| compound | space group | case | functional | result |
|---|---|---|---|---|
| ordered AlP0.5As0.5 | P3m1 | +3.6% shear strain between [1-100] and [0001] | MACE-MPA-0 (machine-learned potential) | strain energy per atom 2.700 meV atom⁻¹; τ 1.083 GPa |
| Cs2AuBiBr6 | P4/mmm | at 1 GPa | DFT-PBEsol | a-axis lattice constant 5.538 Å; c 11.26 Å; D_calc 5.538 g cm⁻³; avg. NN distance rNN 2.956 Å; shortest Au nearest-neighbour distance 2.769 Å; longest Au–X distance (X = first-shell neighbor) 2.802 Å |